Q: What does DFT-r2SCAN give for Er4(Te4O10)(SO4)4 [P-1]?
A: The c-axis electron effective mass is 0.52 m_e, the electron mass 2° off the a-axis is 4.1 m_e and the electron effective mass perpendicular to the ac plane is 17 m_e.

Q: What does r2SCAN+rVV10 give for α-Li₂Te₂O₅?
A: The effective mass of conduction electrons along a direction inclined 19° to the reciprocal lattice vector a* is 2.3 m_e, the m_e* at 19° from c is 3.7 m_e and the electron effective mass m_e* along the b direction is 5.6 m_e.